Computed values

An O atom (bonded to 1 In, 1 Ga and 1 Zn; 2.75 Å from the defect) at interstitial H (charge -1; as a hydroxyl; nearest metals Zn at 2.2 Å, In at 2.6 Å, Ga at 2.6 Å, In at 2.7 Å and In at 2.8 Å) in a-InGaZnO4 obtained at a quenching rate of 3 K ps⁻¹ was studied in LAK on r2SCAN geometries (remark: such values missed their lab check; a learned potential made the glass; metals trap two of the electrons, and in HSE06 such forms are almost never as stable as charge +1; includes a lasting rearrangement of the glass), where its C_Q(¹⁷O) equals 3.75 MHz.